Calculated properties

YPt₂Sn in P6₃/mmc by DFT (r2SCAN) => TCR at 300 K 0.35 % per K, ρ(77 K) 3.3 μΩ-cm, 300 K resistivity of a 8 nm line along the most conductive of the three axes 25 μΩ-cm, current-weighted average electron MFP ⟨ℓ⟩ at 300 K 9.2 nm, Drude lifetime τD at T = 300 K 12 fs, κel at 300 K from the Wiedemann–Franz relation 43 W m⁻¹ K⁻¹
Fe4TeSe3 in Amm2, at 300 K by r2SCAN+rVV10 => median vg of heat-carrying phonons along the κ_max direction 1.4 km s⁻¹, median τ of heat-carrying phonons along the κ_max direction 18 ps
ordered Ba₀.₅Ca₀.₅As in P6̄2m, conduction-band electrons by HSE06 + spin-orbit coupling => thermoelectric power at 900 K and a carrier density of 1e+18 cm⁻³ -272 μV K⁻¹, thermoelectric power at 900 K and a carrier density of 1e+19 cm⁻³ -360 μV K⁻¹, thermoelectric power at 900 K and a carrier density of 1e+20 cm⁻³ -241 μV K⁻¹, thermoelectric power at 900 K and a carrier density of 1e+21 cm⁻³ -50 μV K⁻¹
MgGa₂Te₄ in I4̄ by HSE06 + spin-orbit coupling => 900 K thermoelectric power (TEP) without doping -164 μV K⁻¹
MgNiF₆ in R3̄, conduction-band electrons by r2SCAN+U + spin-orbit coupling (remark: The electrons are so heavy that they may hop rather than move in bands, which the calculation assumes) => thermoelectric power at 600 K and a carrier density of 1e+18 cm⁻³ -877 μV K⁻¹, thermoelectric power at 600 K and a carrier density of 1e+19 cm⁻³ -679 μV K⁻¹, thermoelectric power at 600 K and a carrier density of 1e+20 cm⁻³ -480 μV K⁻¹, thermoelectric power at 600 K and a carrier density of 1e+21 cm⁻³ -281 μV K⁻¹
ordered ZnTe₀.₅Se₀.₅ in Cm, for T = 600 K by r2SCAN+rVV10 => force from third-order IFCs as % of that from second-order IFCs at classical thermal displacements 30, four-phonon percentage of the total scattering rate of heat-carrying phonons 25, percentage contribution of tunneling to thermal conductivity 3
Zr₂TiPd₄Sb₄ in I4̄2m, for T = 600 K by DFT (r2SCAN) => force from third-order IFCs as % of that from second-order IFCs at classical thermal displacements 22, four-phonon percentage of the total scattering rate of heat-carrying phonons 7, percentage contribution of tunneling to thermal conductivity 3
monoclinic hafnium oxide, conduction-band electrons by HSE06 + spin-orbit coupling => maximum power factor divided by relaxation time at 300 K 6.5 ×10¹⁰ W/(m K² s), maximum power factor divided by relaxation time at 600 K 19 ×10¹⁰ W/(m K² s), maximum power factor divided by relaxation time at 900 K 33 ×10¹⁰ W/(m K² s)
Rb2PtAs2 in Cmcm by r2SCAN + spin-orbit coupling (remark: The undoped crystal's own electrons and holes change the coefficient by 10 μV/K or more up to 10¹⁹ per cm³ at 600 K and up to 10²⁰ at 900 K, and the second set's often at heavier doping and lower temperature too. Those values, of which some even have their sign reversed, hang on the gap, and on giving electrons and holes the same relaxation time. r2SCAN usually makes a gap too narrow. HSE06 gives these bands a gap of 1.15 eV) => undoped electrical conductivity over relaxation time along the c axis at 300 K 0.00027 ×10¹⁸ per Ω m s, undoped electrical conductivity over relaxation time along the c axis at 600 K 0.18 ×10¹⁸ per Ω m s, undoped electrical conductivity over relaxation time along the c axis at 900 K 1.7 ×10¹⁸ per Ω m s
SrV₂F₆ in P3̄1m by r2SCAN+U and HSE06 => maximum polar-mode LO frequency ωLO 517 cm^-1
K2ZrO3 in Pnma by DFT (r2SCAN) => maximum polar-mode LO frequency ωLO 759 cm^-1
K₂Ni₃S₄ in Fddd by DFT (r2SCAN) => u_rms(K) along a at 298 K 0.159 Å, rms displacement of K along the b axis at 298 K 0.155 Å, rms vibrational amplitude of potassium in the c direction at 298 K 0.156 Å, u_rms(Ni) along a at 298 K 0.108 Å, rms displacement of Ni along the b axis at 298 K 0.109 Å, rms vibrational amplitude of nickel in the c direction at 298 K 0.123 Å
HoMoB₄ in Pbam by DFT (r2SCAN) => rms vibrational amplitude of holmium along a single axis at T = 0 K 0.028 Å, rms vibrational amplitude of molybdenum along a single axis at T = 0 K 0.028 Å, rms vibrational amplitude of boron along a single axis at T = 0 K 0.053 Å
CuGeAsS in R3m, for T = 300 K by DFT (r2SCAN) => lattice contribution to the thermal conductivity along a within one grain of size 100 nm 7.2 W m⁻¹ K⁻¹, b-axis lattice thermal conductivity of a single 100 nm grain 7.2 W m⁻¹ K⁻¹, c-axis κph within one 100 nm crystallite 4.7 W m⁻¹ K⁻¹
CaCu₂SiS₄ in I4̄2m by DFT (r2SCAN) => dω/dP of the highest-frequency phonon 10.0 cm-1/GPa, mode Grüneisen parameter γ(ω_max) 1.13, lowest mode Grüneisen constant from 50 cm-1 upwards -1.6, bulk modulus 58 GPa
Th(SO4)(OH)2 in Pnma by DFT (r2SCAN) (remark: without LO-TO splitting) => top zone-centre optical mode 3737 cm^-1
Al₄(P₂S₆)₃ in C2 by r2SCAN+rVV10 and r2SCAN (remark: signs depend on the cell's orientation) => d34 1.0 pC/N, d36 -0.1 pC/N
K5CuPoO2 in P4/mmm, at 300 K by r2SCAN+rVV10 => lattice contribution to the thermal conductivity along a within one grain of size 100 nm 1.3 W m⁻¹ K⁻¹, b-axis lattice thermal conductivity of a single 100 nm grain 1.3 W m⁻¹ K⁻¹, c-axis κph within one 100 nm crystallite 1.1 W m⁻¹ K⁻¹
MgMn₂V₂O₈ in Amm2 by r2SCAN+U => u_rms(V) along a at 298 K 0.087 Å, rms displacement of V along the b axis at 298 K 0.071 Å, rms vibrational amplitude of vanadium in the c direction at 298 K 0.072 Å, u_rms(O) along a at 298 K 0.101 Å, rms displacement of O along the b axis at 298 K 0.104 Å, rms vibrational amplitude of oxygen in the c direction at 298 K 0.095 Å
HfGeTe in P4/nmm by HSE06 + spin-orbit coupling => intrinsic carrier concentration ni at T = 300 K 7e+20 per cm³, intrinsic carrier concentration ni at T = 600 K 7.3e+20 per cm³, intrinsic carrier concentration ni at T = 900 K 7.7e+20 per cm³
MnHfO₄ in P2/c by r2SCAN+U => vibrational free energy at 50 K 74 meV atom⁻¹, vibrational free energy at 100 K 73 meV atom⁻¹, vibrational free energy at 200 K 66 meV atom⁻¹, vibrational free energy at 298 K 51 meV atom⁻¹, vibrational free energy at 600 K -26 meV atom⁻¹, vibrational free energy at 1000 K -183 meV atom⁻¹
Sr₅Nb₄O₁₅ in P3̄m1 by DFT (r2SCAN) => formation enthalpy -3.20 eV per atom
HfCuGe in I4/mmm by HSE06 + spin-orbit coupling => intrinsic carrier concentration ni at T = 300 K 4.9e+21 per cm³, intrinsic carrier concentration ni at T = 600 K 4.9e+21 per cm³, intrinsic carrier concentration ni at T = 900 K 5e+21 per cm³
ordered GeTe₀.₂₅Se₀.₇₅ in R3m, conduction-band electrons by r2SCAN + spin-orbit coupling (remark: The undoped crystal's own electrons and holes change the coefficient by 10 μV/K or more up to 10¹⁸ per cm³ at 300 K, up to 10¹⁹ at 600 K and up to 10²⁰ at 900 K, and the second set's often at heavier doping and lower temperature too. Those values hang on the gap, and on giving electrons and holes the same relaxation time. r2SCAN usually makes a gap too narrow. HSE06 gives these bands a gap of 0.21 eV) => thermoelectric power at 300 K and a carrier density of 1e+18 cm⁻³ -203 μV K⁻¹, thermoelectric power at 300 K and a carrier density of 1e+19 cm⁻³ -185 μV K⁻¹, thermoelectric power at 300 K and a carrier density of 1e+20 cm⁻³ -65 μV K⁻¹, thermoelectric power at 300 K and a carrier density of 1e+21 cm⁻³ -33 μV K⁻¹
NbPd₆Zn in P4/mmm by DFT (r2SCAN) => Drude plasma energy 3.4 eV, RMS Fermi speed 0.42 ×10⁶ m/s, logarithmic average phonon frequency ω_log 13 meV, coupling-weighted RMS phonon energy 16 meV, λ⟨ω²⟩ 48 meV², median phonon energy weighted by α²F(ω)/ω 14 meV
Ba2BiInS5 in Cmc21, at 600 K by r2SCAN+rVV10 => cutoff frequency for 50% of the phonon heat transport in 100 nm grains 40 cm^-1, cutoff frequency for 90% of the phonon heat transport in 100 nm grains 107 cm^-1
CrH₂C₄PO₄ in Cmce by r2SCAN+rVV10 => average Cr vibrational frequency ωav 394 cm^-1, average H vibrational frequency ωav 1279 cm^-1, average C vibrational frequency ωav 759 cm^-1, average P vibrational frequency ωav 313 cm^-1, average O vibrational frequency ωav 458 cm^-1
Ni₂HfSnO₆ in R3, for T = 300 K by r2SCAN+U => phononic part of the thermal conductivity for heat flow along the crystallographic a axis 13 W m⁻¹ K⁻¹, LTC along the b-axis 13 W m⁻¹ K⁻¹, lattice thermal conductivity along the c axis 15 W m⁻¹ K⁻¹
Cs₂PaF₇ in C2/c by DFT (r2SCAN) => maximum polar-mode LO frequency ωLO 539 cm^-1
Mn₂PdO₆ in C2/m, for T = 300 K by r2SCAN+U+rVV10 => force from third-order IFCs as % of that from second-order IFCs at classical thermal displacements 13, four-phonon percentage of the total scattering rate of heat-carrying phonons 3, percentage contribution of tunneling to thermal conductivity 0.00
ordered Ba₀.₅Sr₀.₅O₂ in C2/m, conduction-band electrons by HSE06 + spin-orbit coupling => thermoelectric power at 900 K and a carrier density of 1e+18 cm⁻³ -691 μV K⁻¹, thermoelectric power at 900 K and a carrier density of 1e+19 cm⁻³ -494 μV K⁻¹, thermoelectric power at 900 K and a carrier density of 1e+20 cm⁻³ -305 μV K⁻¹, thermoelectric power at 900 K and a carrier density of 1e+21 cm⁻³ -157 μV K⁻¹
Sc₃Se₂S₂ in C2/m by DFT (r2SCAN) => phonon energy ħω below which 50% of the resistivity ρ(77 K) arises 20 meV